A Hf atom (in C3H9HfO3; bonded to 3 O, and to 2 O of the surface) of the adsorbed product of the step O-H* + Hf(OMe)4 → O-Hf(OMe)3* + MeOH on hydroxylated monoclinic HfO2(-111) surface (2.3 terminal OH/nm², 2.3 bridging OH/nm²) (0.76 nm⁻² coverage) was studied in HSE06 ΔSCF on r2SCAN+rVV10 geometries (remark: its lab check passed, but had no case like this; its calibration, in a metal, may not carry over; the product may have lower forms; less sure for a transition metal in a compound), where its BE(Hf 4f7/2) relative to E_vac of the surface prior to adsorption (single-line experimental calibration) equals 21.32 eV.
Within RPBE//rev-vdW-DF2, SiClOCH(CH3)2* dissociation into SiOCH(CH3)2* and Cl* on the Si-terminated C49-TiSi2(021) surface (a < c < b) (remark: the surface itself rearranges; the barrier may be too low, as DFT didn't follow the whole path) is found to have an E_a from the adsorbed reactant of 0.48 eV.